compound	space group	case	functional	remark	result
amorphous form of InGaZnO<sub>4</sub>	-	O atom (neighbours Ga at 1.80 Å (which has 4 O), Zn at 1.93 Å (4 O), In at 2.09 Å (5 O)), no defects, quench no. 1, restructured to lower energy, spectral broadening 1 eV, energy calibration based on the experimental peak position of ZnO	LAK with a full core hole on r2SCAN geometries	not checked against measurements; a learned potential made the glass	O K-edge σ<sub>abs</sub> at peak 1 of 3 0.85 Mb; peak absorption cross section at the oxygen K edge (2nd peak out of 3) 0.97 Mb; O K-edge absorption cross section at the 3rd of 3 peaks 0.38 Mb
W(110) with 5.3×10¹⁴ Cl/cm² on its terrace	-	etch step *WOCl2 + *Cl → WOCl3(g) (the W is an adatom, and takes Cl from the terrace), 1.13 nm² supercell	rev-vdW-DF2//r2SCAN+rVV10	not checked against measurements; the open-shell product is less sure	reaction energy with the separated products as the final state 4.67 eV; desorption energy of the volatile product 4.35 eV; energy to desorb the gaseous product from its lowest-energy adsorbed form found 4.68 eV
Re3Ge7	Cmcm	r2SCAN structure, axes a < b < c	PBEsol + Boltzmann transport with a constant relaxation time	the same calculation in r2SCAN missed its lab check on Hall coefficients for a constant mean free path; so anisotropic that a polycrystal's value can lie far from the mean	ordinary R<sub>H</sub> at 295 K (H ∥ a, low-field limit, negative if electron-like) -29.9 ×10⁻¹⁰ m³/C; low-field Hall coefficient R<sub>0</sub> for H ∥ b at T = 295 K -10.4 ×10⁻¹⁰ m³/C; weak-field ordinary Hall constant at 295 K for a c-axis field (positive if hole-like) -6.67 ×10⁻¹⁰ m³/C; directionally averaged low-field Hall coefficient R<sub>0</sub> at T = 295 K -15.7 ×10⁻¹⁰ m³/C
gas-phase reaction Ga(NH2)3 → Ga(NH2)2 + NH2	-	-	ωB97M(2)//PBE0-D3(BJ)	not checked against measurements	BDE at 298 K 379.3 kJ mol⁻¹